Calculated properties

PBE run on rhombohedral In3GaSb2As2 [#160] finished: formation energy = -0.16 eV atom⁻¹
r2SCAN run on trigonal HfZrTiO6 [#156] finished: theoretical band gap = 2.32 eV
MACE-MPA-0 (machine-learned potential) run on CoNi3 [I4/mmm], +3% uniaxial strain along [001], other dimensions held finished: energy relative to the unstrained structure = 9.396 meV atom⁻¹, uniaxial normal stress (compression negative) = 8.940 GPa
PBE run on rhombohedral ZnSiO3 (zinc metasilicate) [#155], uniaxial [0001] strain of +2.4% (remark: doubtful) finished: harmonic mean of the directional hole effective masses = 1.335 m₀